Crystal	Symmetry	Case	Method	Remark	Result
spinel cadmium aluminum oxide	Fd-3m	-	a search for surface states (r²SCAN)	-	computed energy range of the band gap covered by surface states 1.04 eV; computed band gap narrowing due to occupied surface states 1.04 eV; computed band gap narrowing due to unoccupied surface states 0.00 eV
HfZr2As3	I4/mmm	-	r2SCAN	-	formation energy per atom -1.20 eV/atom
NaSi2(AsO4)3	R-3	-	G0W0 from r²SCAN	-	one-shot GW band gap 7.08 eV
CsRbSiTe3	C2/m	-	r²SCAN+rVV10	-	shear modulus μ 5 GPa; Young's modulus 14 GPa
KNaMgGeO4	I-4	-	HSE06	-	computed VBM–CBM gap 5.32 eV
NiNb7V7AsO32	P1	-	r²SCAN+U	the magnetic order is undecided	largest local moment 1.67 μ_B; μ_0M_s 0.16 T; magnetic energy difference ΔE = E_other − EFM (lowest-energy other order) -12 meV per magnetic atom
(11-1)-oriented Cu2HgSnSe3S surface	Cm	-	r2SCAN	-	surface formation energy 0.39 J/m²
Pa3SbN4	R-3m	-	r2SCAN	-	volume 17.2 Å³ per atom
PbCd15Ga16O16N16	P1	-	HSE06	-	volume 13.5 Å³ per atom
Mg3MoO6	R3	-	r²SCAN, at 0 K, by one route	-	spontaneous polarisation 82.0 μC cm⁻²
BaTcO3	Pm-3m	(100) surface	r2SCAN	-	surface formation energy 1.30 J/m²
Ag3In2(AsO4)3	R-3c	-	HSE06	-	computed VBM–CBM gap 2.88 eV